* Na4AgAu (P4/mcc): r2SCAN+rVV10 volumetric mass density 4.36 g/cm3, decomposition energy (negative if stable) 21 meV atom⁻¹, E<sub>coh</sub> per atom 2.02 eV/atom, N(E<sub>F</sub>) 0.33 per eV per atom